Task: estimate the MACE-MPA-0 (machine-learned potential) result for ScCd4 (space group I4/m) (-1% uniaxial strain along [001]).
Answer: volume per atom 22 A^3/atom

Task: estimate the LDA result for CrCuK₄S₄ (space group I222, orthorhombic) (+2% equibiaxial strain in (001), other strain components zero).
Answer: electronic density of states near the Fermi level (within about 0.2 eV) 0.499 states/eV per atom, spin polarization near the Fermi level 100 %, largest on-site spin moment 2.988 μ_B, E_strained − E_unstrained 4.459 meV/atom and average in-plane normal stress (+ tensile, − compressive) 1.371 GPa

Q: What does PBEsol give for Sn3GeO8 (space group Pmmm) (-1.5% biaxial strain in the (001) plane, other dimensions held)?
A: The direction-averaged hole mass m_h (harmonic mean) is 1.502 m_e and the average in-plane normal stress (+ tensile, − compressive) is -9.435 GPa.

Q: What does LDA give for AlAs₆In₅ (space group P3m1, trigonal)?
A: The unit-cell edge length a is 4.223 angstrom, the c is 20.70 angstrom, the crystal density is 5.457 g cm⁻³, the mean nearest-neighbour (NN) spacing is 2.568 angstrom, the shortest In nearest-neighbour distance is 2.599 angstrom and the distance from In to its farthest first-shell neighbor is 2.625 angstrom.

Q: What does PET-OMat-S (machine-learned potential) give for rock salt BaTe (-4.5% [111] uniaxial strain, lateral dimensions fixed)?
A: The E_strained − E_unstrained is 12.35 meV/atom and the axial stress under uniaxial loading (tensile positive) is -1.983 GPa.

Task: estimate the EAM (force field) result for FeNi₄Pd₂Pt (space group Pmm2, orthorhombic).
Answer: polycrystalline shear modulus in the Voigt-Reuss-Hill approximation 50.97 GPa and Hill-averaged Young's modulus 138.9 GPa

Q: What does r2SCAN give for β-NaFeO2-type MgN₂Si (biaxial ε_∥ = +1%, (010) plane)?
A: The volume per atom is 11 A^3/atom.

Q: What does r2SCAN+rVV10 give for 2H-SSeW (+1.5% shear deformation between [11̄00] and [112̄0])?
A: The E_strained − E_unstrained is 1.209 meV/atom and the shear stress is 1.332 GPa.

Task: estimate the PBE result for CoO₄Y₂ (space group I4/mmm, tetragonal).
Answer: electronic density of states near the Fermi level (within about 0.2 eV) 0.302 states/eV per atom, spin polarization near the Fermi level -72.76 % and largest on-site spin moment 1.361 μ_B

Task: estimate the PBE+D3(BJ) result for beta-GaS (biaxial ε_∥ = +1.6%, (0001) plane).
Answer: strain along the (0001) plane normal -0.849 %

Task: estimate the r2SCAN result for Ca₃Sr (space group Pm3̄m, cubic) (remark: doubtful).
Answer: electronic density of states near the Fermi level (within about 0.2 eV) 1.291 states/eV per atom and average electron speed at the Fermi level 3.867 10⁵ m/s

Task: estimate the PBE result for Nowotny–Juza AsLiMg (remark: without LO-TO splitting).
Answer: ω_max(Γ) 312 1/cm

Q: What does PBE+D3(BJ) give for Ga₆In₂S₃Se₅ (space group P3m1, trigonal) (biaxial ε_∥ = -0.75%, (0001) plane)?
A: The volume per atom is 24 A^3/atom.

Q: What does HSE06@PBE give for CsH2SbO4 (space group P21) (-1.5% biaxial strain in the (001) plane)?
A: The computed electronic band gap is 4.5 eV.

Task: estimate the PET-OMat-S (machine-learned potential) result for HgMnTe₂ (space group P4̄m2, tetragonal) (remark: not the ground state).
Answer: lowest ω_opt(Γ) (< 0 if imaginary) 30.03 1/cm

Task: estimate the LDA result for murdochite-type MnNi₆O₈ (space group Fm3̄m, cubic) (remark: not the ground state).
Answer: magnetic moment per atom 0.0 μ_B/atom

Q: What does MEAM (force field) give for Co₃Pd (space group P3̄m1, trigonal) (uniaxially strained by -1.5% along [0001])?
A: The volume per atom is 12 A^3/atom.

Q: What does PBEsol give for S₄SnV (space group Cmmm, orthorhombic)?
A: The electronic density of states near the Fermi level (within about 0.2 eV) is 0.405 states/eV per atom, the spin polarization near the Fermi level is 65.64 % and the largest on-site spin moment is 1.079 μ_B.

Q: What does PBE give for NaNbS₂ (space group P6₃/mmc, hexagonal) (with the lattice vectors of NaNbSe₂)?
A: The mean nearest-neighbour (NN) spacing is 2.687 angstrom and the S-site bond length averaged over the 3 nearest neighbours is 2.573 angstrom.

Task: estimate the SevenNet-l3i5 (machine-learned potential) result for FeLa₂O₆Ti (space group R3̄, rhombohedral).
Answer: volume per atom 13 A^3/atom

Task: estimate the PBEsol result for FeMnNi (space group I4mm, tetragonal).
Answer: magnetic moment per atom 0.0 μ_B/atom

Task: estimate the PBE0 result for InN₃ScY (space group P3m1, trigonal) (+1.6% equibiaxial strain in (101̄0), other strain components zero).
Answer: computed electronic band gap 2.9 eV

Task: estimate the PBEsol result for Sn2GeTe3 (space group P-3m1) (+2% biaxial strain in the (11-20) plane, other dimensions held) (remark: doubtful).
Answer: E_strained − E_unstrained 7.888 meV/atom

Q: What does BLYP give for Mo₂N₃Nb (space group P3̄m1, trigonal)?
A: The computed electronic band gap is 0.0 eV.

Q: What does GFN1-xTB (tight binding) give for SnSi4C5 (space group R3m) (+1.6% uniaxial strain along [0001])?
A: The conduction-band effective mass is 0.63 m_e.

Q: What does PBE0@PBE give for BrCsF₆ (space group R3̄, rhombohedral)?
A: The computed electronic band gap is 6.1 eV.

Task: estimate the PBEsol result for BiInRh₂Sm (space group I4mm, tetragonal).
Answer: unit-cell edge length a 4.395 angstrom, c 11.52 angstrom, crystal density 10.15 g cm⁻³ and mean nearest-neighbour (NN) spacing 2.765 angstrom

When unstrained Te (P3121) is measured, the electron mass is 0.08 m_e.
Q: What does WC give for trigonal Te (biaxial ε_∥ = +2%, (0001) plane)?
A: The conduction-band effective mass is 0.07 m_e.

Q: What does PBEsol give for CrNi3 (space group R-3m) (-3.6% biaxial strain in the (0001) plane)?
A: The electronic density of states near the Fermi level (within about 0.2 eV) is 1.414 states/eV per atom, the average electron speed at the Fermi level is 2.649 10⁵ m/s, the spin polarization near the Fermi level is -28.10 % and the largest on-site spin moment is 0.355 μ_B.

As measured, Se2Sn (P-3m1) has a formation enthalpy of -124.7 kJ/mol, or -0.4308 eV/atom (298 K).
Task: estimate the optB88-vdW result for 1T-Se₂Sn.
Answer: ΔH_f -0.3 eV/atom

Task: estimate the PET-OMat-S (machine-learned potential) result for Cd2SeTe (space group P3m1) (-1.5% biaxial strain in the (0001) plane).
Answer: lowest ω_opt(Γ) (< 0 if imaginary) 29.12 1/cm

Experiment gives unstrained HfO2 (phase not stated) a smallest direct gap of 5.9 eV.
Q: What does PBEsol give for HfO₂ (space group P4₂/mnm, tetragonal) (with the lattice vectors of VO₂)?
A: The computed direct gap E_g,dir is 3.931 eV.